{"compound": "Na2Te3", "space_group": "Immm", "method": "r²SCAN+rVV10 with independent particles and HSE06's gap", "electronic permittivity by independent particles": 14.05, "spread of the onset of absorption between polarisations [eV]": 0.84, "limiting solar efficiency of a film 500 nm thick [%]": 5.5, "absorption coefficient at 589 nm [per μm]": 70.03}
{"compound": "W2Sb3O12B", "space_group": "No. 1", "method": "r²SCAN with independent particles and HSE06's gap", "electronic permittivity by independent particles": 4.33, "Abbe number": 19.0, "spread of the onset of absorption between polarisations [eV]": 0.14, "limiting solar efficiency of a film 500 nm thick [%]": 0.4, "absorption coefficient at 589 nm [per μm]": 0.00}
{"compound": "HfZrO2Se2", "space_group": "R3m", "method": "r²SCAN with independent particles and HSE06's gap", "electronic permittivity by independent particles": 6.82, "spread of the onset of absorption between polarisations [eV]": 0.02, "limiting solar efficiency of a film 500 nm thick [%]": 10.6, "absorption coefficient at 589 nm [per μm]": 0.00}
{"compound": "WNb2BaSe6", "space_group": "No. 155", "method": "r²SCAN+rVV10 with independent particles and r²SCAN+rVV10's gap", "electronic permittivity by independent particles": 11.03, "spread of the onset of absorption between polarisations [eV]": 0.60}
{"compound": "CeSrN2", "space_group": "No. 166", "method": "r²SCAN with independent particles and r²SCAN's gap", "electronic permittivity by independent particles": 8.52, "spread of the onset of absorption between polarisations [eV]": 0.18}
{"compound": "Be2CaN2", "space_group": "No. 140", "method": "an independent-particle absorption spectrum (r²SCAN, shifted to HSE06's gap)", "electronic permittivity by independent particles": 4.46, "Abbe number": 23.6, "spread of the onset of absorption between polarisations [eV]": 0.20, "computed height of the onset of absorption above the band gap [eV]": 0.82}
{"compound": "B1 barium sulfide", "method": "r²SCAN+rVV10 with independent particles and HSE06's gap", "electronic permittivity by independent particles": 4.40, "Abbe number": 14.2, "spread of the onset of absorption between polarisations [eV]": 0.00, "limiting solar efficiency of a film 500 nm thick [%]": 2.4, "absorption coefficient at 589 nm [per μm]": 0.00, "observed": "electronic permittivity 4.64 (rock-salt)"}
{"compound": "K2SnI4", "space_group": "C2/m", "method": "r²SCAN+rVV10 with independent particles and HSE06's gap", "electronic permittivity by independent particles": 3.96, "spread of the onset of absorption between polarisations [eV]": 1.21, "limiting solar efficiency of a film 500 nm thick [%]": 11.2, "absorption coefficient at 589 nm [per μm]": 0.00}
{"compound": "Ga4SeS3", "space_group": "No. 160", "method": "r²SCAN+rVV10 with independent particles and HSE06's gap", "electronic permittivity by independent particles": 6.39, "spread of the onset of absorption between polarisations [eV]": 1.20, "limiting solar efficiency of a film 500 nm thick [%]": 11.4, "absorption coefficient at 589 nm [per μm]": 0.00}
{"compound": "TcMg2LiN4", "space_group": "No. 31", "method": "r²SCAN with independent particles and HSE06's gap", "electronic permittivity by independent particles": 5.81, "Abbe number": 10.0, "spread of the onset of absorption between polarisations [eV]": 0.00, "limiting solar efficiency of a film 500 nm thick [%]": 2.4, "absorption coefficient at 589 nm [per μm]": 0.00}
{"compound": "ScHgRbSe3", "space_group": "No. 63", "system": "gap: own, wavelength: 2000, thickness: 500", "method": "r²SCAN+rVV10 with independent particles and r²SCAN+rVV10's gap", "electronic permittivity by independent particles": 7.28}
{"compound": "Mo4Sn3Te8Cl6", "space_group": "No. 149", "method": "r²SCAN+rVV10 with independent particles and HSE06's gap", "electronic permittivity by independent particles": 9.44, "spread of the onset of absorption between polarisations [eV]": 0.78, "limiting solar efficiency of a film 500 nm thick [%]": 27.0, "absorption coefficient at 589 nm [per μm]": 14.27}
{"compound": "K2TeI4", "space_group": "No. 123", "method": "an independent-particle absorption spectrum (r²SCAN, shifted to HSE06's gap)", "electronic permittivity by independent particles": 4.53, "spread of the onset of absorption between polarisations [eV]": 2.13, "computed height of the onset of absorption above the band gap [eV]": 1.62}
{"compound": "NaNb2O4Br3", "space_group": "Cmm2", "system": "gap: HSE06, wavelength: 589, thickness: 500", "method": "r²SCAN+rVV10 with independent particles and HSE06's gap", "electronic permittivity by independent particles": 4.29}
{"compound": "GaYS2", "space_group": "No. 160", "method": "an independent-particle absorption spectrum (r²SCAN, shifted to HSE06's gap)", "electronic permittivity by independent particles": 7.19, "long-wave birefringence by independent particles": 0.116, "long-wave refractive index by independent particles": 2.68, "spread of the onset of absorption between polarisations [eV]": 0.08, "computed height of the onset of absorption above the band gap [eV]": 1.10}
{"compound": "K2SeBr6", "space_group": "Fm-3m", "method": "an independent-particle absorption spectrum (r²SCAN, shifted to HSE06's gap)", "electronic permittivity by independent particles": 5.27, "spread of the onset of absorption between polarisations [eV]": 0.00, "computed height of the onset of absorption above the band gap [eV]": 0.24}
{"compound": "magnesium indium telluride", "space_group": "No. 82", "method": "r²SCAN with independent particles and rev-vdW-DF2's gap", "electronic permittivity by independent particles": 9.64, "spread of the onset of absorption between polarisations [eV]": 0.09}